| crystal | symmetry | functional | remark | energy of mixing ΔE_mix (reference states: TaIr3 and HfIr3, both in space group Pm-3m) [meV per atom] |
|---|---|---|---|---|
| cubic HfTaIr6 | Fm-3m | sX-LDA | doubtful: it includes the strain energy of another functional's geometry | -11.28 |